Crystal	Symmetry	System	Functional	Remark	Heat of solution without zero-point correction [eV]	Solution energy including r2SCAN zero-point energy [eV]
niobium monocarbide	Fm-3m, No. 225	V_C–B complex, vacancy creation plus B insertion beside 6 Nb, B2H6 dissociating to supply B and give off H2, removed C at the pure element's chemical potential	r2SCAN+rVV10 on rescaled r2SCAN geometries	not checked against measurements; the defect's cell may have distorted, which slightly raises its energy	0.22	-0.10